Simulation summary

We ran harmonic transition-state theory on optB88-vdW//rev-vdW-DF2 on the reaction Mo(CH2CHCH2)Cp(CO)2* → Mo(CH2CHCH2)Cp(CO)* + CO* on Mo(321) precovered with 1.8 (Cp) per nm² (1.67 nm² cell) (remark: the same calculation in rev-vdW-DF2 missed its lab check on clean surfaces' barriers; may be too fast, as any rise to the separated fragments isn't counted) and found that its base-10 logarithm of the reaction probability per incident gas molecule at 300 °C, if not blocked by the layer is 0.0.

We ran harmonic transition-state theory on r²SCAN+rVV10//rev-vdW-DF2 on the reaction Ru(acac)3* → Ru(CH<sub>3</sub>C(O)CHC(CH<sub>2</sub>)O)(acac)2* + H* on Ru(0001) predosed with 3.1 C<sub>2</sub>H<sub>5</sub> per nm² (1.59 nm² cell, acac: acetylacetonate) (remark: the same calculation in rev-vdW-DF2 missed its lab check on clean surfaces' barriers; any barrier to entering the layer is left out; may be too fast, as any rise to the separated fragments isn't counted) and found that its base-10 logarithm of the reaction probability per incident gas molecule at 300 °C, if not blocked by the layer is 0.0.